1. Mg2Zr2Mn (I4/mmm), -3% uniaxial strain along [110]: r2SCAN volume 20.3 Å^3/atom
2. Sr2MnF6 (Cmce): HSE06 maximum spin magnetic moment on a single atom 4.643 μ_B